formula & symmetry & case & theory & remark & isotropic ¹⁹⁹Hg hyperfine coupling a [MHz] & axial ¹⁹⁹Hg hyperfine coupling b (A∥ = a + 2b) [MHz] \\
\hline
MgO & Fm-3m & Hg on Mg's site, charge -1, spin 1/2, about Oh symmetry, nucleus: Hg with 6 O at 2.36 Å, part of the defect and with the most spin & DD-PBE0 on HSE06 geometries & the isotropic part lacks core polarization & 26225 & 0.00 \\
β-Si$_{3}$N$_{4}$ & - & Hg substitutional on Si ($\mathrm{Hg_{Si}}$), charge -3, spin 1/2, about Cs symmetry, nucleus: Hg with 3 N at 2.21 to 2.42 Å, part of the defect and with the most spin & PBEsol on HSE06 geometries & this charge is never the stable one; the isotropic part lacks core polarization & 18795 & 115 \\